bare Ir(111) surface, reaction H2 → H* + H*, 1.02 nm² surface unit cell
functional: optB88-vdW//r2SCAN+rVV10
remark: not checked against measurements
reaction energy to the adsorbed products, relative to the separated reactants: -0.63 eV

hydroxylated (001) surface of monoclinic ZrO₂, bearing 7.5 bridging OH groups per square nanometre, reaction O-HfCl3* + H2O → O-HfCl2(OH)* + HCl (co-reactant's ligand exchange; following O-H* + HfCl4 → O-HfCl3* + HCl; the grafted Hf is bonded to two O and one OH of the surface), surface cell area 1.07 nm²
functional: HSE06-D3(BJ)//r2SCAN+rVV10
remark: not checked against measurements; other bonds change too
reaction energy ΔE, separated reactants → separated products: 0.07 eV
product-complex energy relative to the separated reactants (products adsorbed, not yet desorbed): -0.53 eV
E_des of the gaseous product: 0.60 eV